DFT results

| Formula | Symmetry | System | Theory | Remark | Result | measured |
|---|---|---|---|---|---|---|
| Lu1 N6 Sc5 | P-3m1, trigonal | - | r2SCAN | - | volume per atom 12 Å^3/atom | - |
| Cs1 H2 K1 Pd1 | R3m, rhombohedral | - | HSE06 | - | computed lowest direct band-gap energy E_dir 2.757 eV | - |
| Hf1 S4 Te1 | C2/m, monoclinic | - | r²SCAN+D3(BJ) | - | lowest optical phonon frequency at Γ (imaginary shown as negative) 28.44 1/cm | - |
| O9 Sn1 Sr3 Ti2 | P-3m1, trigonal | - | rigid-ion Morse (force field) | - | Hill-averaged shear modulus GH 93.84 GPa; Young's modulus E in the Hill approximation 236.4 GPa; elastic constant C11 299.1 GPa; elastic constant C12 102.7 GPa; elastic constant C13 89.61 GPa; elastic constant C33 312.3 GPa | - |
| H2 Pd1 Sr1 | R-3m, rhombohedral | - | PET-OMat-S (machine-learned potential) | - | lowest optical phonon frequency at Γ (imaginary shown as negative) 90.33 1/cm | - |
| elpasolite Cs2KScCl6 | - | - | HSE06 | - | a 11.01 angstrom; density 2.800 g/cm³; mean nearest-neighbour (NN) spacing 2.825 angstrom | a = 10.88 Å (elpasolite (cubic K2NaAlF6 type), powder X-ray diffraction) |
| Al3 O7 P1 | R3m, rhombohedral | - | PET-OMat-S (machine-learned potential) | - | Hill-averaged shear modulus GH 86.39 GPa; Young's modulus E in the Hill approximation 221.7 GPa; elastic constant C11 282.8 GPa; elastic constant C12 109.2 GPa; elastic constant C13 109.5 GPa; elastic constant C33 314.0 GPa | - |
| Hg2 Mg2 Se5 Zn1 | R3m, rhombohedral | - | r2SCAN | - | hole eff. mass (directional harmonic avg.) 0.237 m₀ | - |
| MgHfN2 | R-3m | at 5 GPa | TASK | - | computed bandgap 2.1 eV | - |
| rock-salt NaCl | Fm-3m | +1.6% biaxial strain in the (110) plane | GW (G₀W₀@LDA) | - | computed bandgap 8.0 eV | unstrained NaCl (NaCl type, Fm-3m): band gap 8.5 eV |
| Mo1 Pd3 | R-3m, rhombohedral | shear strain of +4.5% between the [1-100] and [11-20] directions | r2SCAN | without LO-TO splitting | highest-frequency Γ mode without LO–TO splitting 233 1/cm | - |
| Co1 Fe2 Ni1 Pd2 | P4mm, tetragonal | - | PBEsol | - | lowest optical phonon frequency at Γ (imaginary shown as negative) 86.84 1/cm | - |